Calculations on tungsten interstitial in amorphous Si3N4 (EF = (E_VBM + E_CBM)/2) with PBEsol on r2SCAN geometries (remark: not checked against measurements; a learned potential made the glass; no lower charge was tried; the guest binds to a flaw of the glass in some cells) yield a preferred charge state of 0.00 e.

Calculations on an interstitial W atom in organosilicate glass (SiCOH) with 25% CH2 bridges (EF = (E_VBM + E_CBM)/2) with HSE06 on r2SCAN geometries (remark: not checked against measurements; the glass is a bond-switching model; no lower charge was tried) yield a preferred charge state of 0.00 e.